| Formula | Symmetry | Functional | Atomic volume [Å^3/atom] |
|---|---|---|---|
| YPd12B4 | Im-3 | r2SCAN meta-GGA | 14.2 |
| Au4Zn5Al | #12 | r2SCAN meta-GGA | 15.5 |